Computed values

We ran LC-ωPBE-D3(BJ)/SMD//B3LYP-D4 on the aqueous cleavage of the Hf-O bond of Hf(OH)3-OZr(OH)3 (a cluster model of doped or mixed HfO2) by H2O2 (keeping its O-O bond) (3 further explicit waters, etchant at 1 mol/L, a path on which the metal first binds the new group) (remark: this method missed its lab check; includes the metal's uptake of water; the metal may hold too few waters; forms with a further bridge, which can be much lower, were left out) and found that its ΔG(TS4) vs. separated reactants (Hf-O breaks, H transfer, 25 °C) is -49.3 kJ/mol and its ΔG(separated reactants → product complex) at 25 °C is -71.3 kJ/mol. We ran LC-ωPBE-D3(BJ)/SMD//B3LYP-D4 on the aqueous cleavage of the Si-Sb bond of SiF3-SbH2 (a cluster model of antimony-doped silicon) by F⁻ (associative pathway, 3 additional explicit waters, etchant concentration 1 mol/L) (remark: this method missed its lab check) and found that its Gibbs free energy change at 25 °C from the separated reactants to transition state 4 (H-transfer step) is 2.6 kJ/mol and its ΔG(separated reactants → product complex) at 25 °C is -93.8 kJ/mol. When neutral aqueous hydrolysis of SiF3–NHSi(CH3)3 (a cluster mimicking SiCN) at the Si–N bond (associative route in pure H₂O, 3 explicit waters in addition to the reactants) is calculated with PBE0-D3(BJ)/SMD//B3LYP-D4 (remark: this method missed its lab check; no saddle was found, so a constrained structure stands in for it), the TS4 Gibbs energy ΔG referenced to the separate reactants at 25 °C (Si–N bond rupture) is 6.5 kJ/mol. When the aqueous cleavage of the Si-N bond of Si(SiH3)2(NH2)-NHSiH3 (a cluster model of silicon-rich nitride) by water (helped by H3PO4) (3 further explicit waters, etchant at 1 mol/L, associative path) is calculated with r²SCAN-D4/SMD//B3LYP-D4 (remark: this method missed its lab check; in ωB97M-V/SMD it lies below a neighboring minimum, so is no barrier from that side), the Gibbs free energy change at 25 °C from the separated reactants to transition state 4 (H-transfer step) is -9.3 kJ/mol. When aqueous-phase scission of the silicon–nitrogen bond in SiF3-NHCH3 (a molecular model for SiCN) by the HF2⁻ ion (associative pathway, 3 additional explicit waters, etchant concentration 1 mol/L) is calculated with ωB97M-V/SMD//B3LYP-D4 (remark: this method missed its lab check), the TS4 Gibbs energy ΔG referenced to the separate reactants at 25 °C (Si–N bond rupture) is -57.0 kJ/mol and the ΔG(separated reactants → product complex) at 25 °C is -114.0 kJ/mol. We ran LC-ωPBE-D3(BJ)/SMD//B3LYP-D4 on the aqueous cleavage of the Si-O bond of SiF3-OSiH3 (a cluster model of SiO2) by water (helped by acetic acid) (3 further explicit waters, etchant at 1 mol/L, associative path) (remark: this method missed its lab check) and found that its TS4 Gibbs energy ΔG referenced to the separate reactants at 25 °C (Si–O bond rupture) is 27.1 kJ/mol and its ΔG(separated reactants → product complex) at 25 °C is 17.4 kJ/mol.